{"formula": "Cs2MgBr4", "sg": "I4/mmm", "case": "(100) surface, 13.4 Å film", "xc": "SCAN+rVV10", "calculated band gap [eV]": 3.8}
{"formula": "tetragonal Ag4NaCl5", "sg": "I4/mmm", "xc": "DFT-PBEsol", "mean electron mass [electron masses]": 0.28}
{"formula": "tetragonal Al2CuAgS4", "sg": "I-42m", "case": "(100) slab, 8.0 Å thick", "xc": "hybrid DFT (HSE06)", "calculated band gap [eV]": 1.9}
{"formula": "monoclinic Ni2CoTiSi2", "sg": "P21/m", "xc": "HISS", "density of states within about 0.4 eV of the Fermi level [states/eV per atom]": 0.368}
{"formula": "TiGeO4", "sg": "Pmc21", "case": "N substituting for O (next to 2 Ge and 1 Ti), 1 in 16", "xc": "PBEsol+SOC", "net spin moment of the cell [μB]": 1, "largest spin moment on one atom [μB]": 0.531, "largest orbital moment on one atom, in size [μB]": 0.000}
{"formula": "ZrPt2S6", "sg": "C2/m", "xc": "rVV10", "lowest optical phonon at the zone centre (negative if imaginary) [cm⁻¹]": -50.74}
{"formula": "tetragonal AlIn2Zr", "sg": "I4/mmm", "xc": "PET-OMat-S (machine-learned potential)", "elastic constant C44 [GPa]": 57.09, "Poisson's ratio (Hill average)": 0.216, "longitudinal speed of sound in a polycrystal [km/s]": 4.847, "transverse speed of sound in a polycrystal [km/s]": 2.916, "elastic Debye temperature [K]": 347.9}
{"formula": "tetragonal Cu4Au4Ge", "sg": "I4/mmm", "case": "(001) slab, 7.5 Å thick", "xc": "DFT (r2SCAN)", "surface energy [J/m²]": 1.1}
{"formula": "MgY2Ga2", "sg": "P4/mbm", "case": "(100) surface, 11.0 Å film", "xc": "HISS+SOC", "work function [eV]": 3.2}
{"formula": "ScPd2Zn3", "sg": "P6/mmm", "case": "Au substituting for Zn, 1 in 18", "xc": "DFT (r2SCAN)", "density of states within about 0.4 eV of the Fermi level [states/eV per atom]": 0.507}
{"formula": "orthorhombic Ir3MoTi4", "sg": "Fmmm", "xc": "DFT (r2SCAN)", "lattice constant c [Å]": 12.33, "density [g/cm³]": 11.97, "mean distance to the nearest neighbour [Å]": 2.682, "mean distance from Ti to its 14 nearest neighbours [Å]": 2.868}
{"formula": "rhombohedral Bi3Ga4SbS8", "sg": "R-3m", "xc": "DFT (r2SCAN)", "energy of formation [eV per atom]": -0.3}
{"formula": "trigonal Ir2HfSc2", "sg": "P-3m1", "case": "(11-20) slab, 6.7 Å thick", "xc": "DFT (r2SCAN)", "work function [eV]": 3.8}
{"formula": "TaNb3C2N2", "sg": "P-6m2", "case": "(11-20) surface, 6.0 Å film", "xc": "DFT-PBEsol", "density of states within about 0.2 eV of the Fermi level [states/eV per atom]": 0.602}
{"formula": "SrOs2O6", "sg": "P-31m", "case": "(10-11) surface, 3.4 Å film", "xc": "vdW-DF3-opt2", "electron affinity [eV]": 4.4}
{"formula": "tetragonal Tl5Te2Br", "sg": "I4/mcm", "case": "neutral point defect Tl_{Te}, 32-atom simulation cell, with respect to the elemental phases", "xc": "TM", "remark": "doubtful: it includes the strain energy of another functional's geometry", "defect formation energy [eV]": 2.3}
{"formula": "SrRh6SiAs3", "sg": "P-6m2", "xc": "HISS", "density of states within about 0.4 eV of the Fermi level [states/eV per atom]": 0.316}
{"formula": "cubic Al2NiPt", "sg": "Fm-3m", "case": "(110) slab, 8.4 Å thick", "xc": "DFT-PBEsol", "surface energy [J/m²]": 1.5}
{"formula": "hexagonal Ti3Se4", "sg": "P63/m", "xc": "vdW-DF2", "density of states within about 0.4 eV of the Fermi level [states/eV per atom]": 0.677}
{"formula": "hexagonal Rh3Y2Si", "sg": "P63/mmc", "xc": "DFT-PBEsol", "bulk modulus [GPa]": 157}
{"formula": "Sc3Pd2NiSn3", "sg": "P-62m", "case": "neutral Sc interstitial, 27-atom cell", "xc": "BEEF-vdW", "density of states within about 0.4 eV of the Fermi level [states/eV per atom]": 0.516}
{"formula": "trigonal Zn2HgTe3", "sg": "P3m1", "xc": "PET-OMat-S (machine-learned potential)", "volume [Å³ per atom]": 32}
{"formula": "tetragonal CoZrGe", "sg": "P4/nmm", "case": "(001) slab, 12.8 Å thick", "xc": "vdW-DF2", "calculated band gap [eV]": 0.0}
{"formula": "K2NaCrF6", "sg": "Fm-3m", "xc": "PBEsol+DMFT", "largest lasting moment of a d shell in the paramagnet [μB]": 2.925, "largest instantaneous moment of a d shell [μB]": 3.009}